DFT results

With LAK on r2SCAN geometries, we obtain for an In atom (bonded to 5 O; 3.31 Å from the defect) at an O vacancy (charge 0; the missing O was bonded to 1 In, 1 Ga and 2 Zn; nearest metals Ga at 1.7 Å, Zn at 1.8 Å, Zn at 2.3 Å, In at 2.4 Å and Zn at 3.2 Å) in a-InGaZnO4 (remark: such values missed their lab check, which had only other elements; a learned potential made the glass) a ¹¹⁵In quadrupolar coupling constant C_Q of 279 MHz.

With r²SCAN, we obtain for an In atom (bonded to 5 O at 2.11 to 2.28 Å) in amorphous In-Ga-Zn-O (In:Ga:Zn = 3:1:2) (defect-free, quenched sample 4) (remark: such values missed their lab check, which had only other elements; a learned potential made the glass) a ¹¹⁵In quadrupolar coupling constant C_Q of 96 MHz and an EFG tensor asymmetry of 0.22.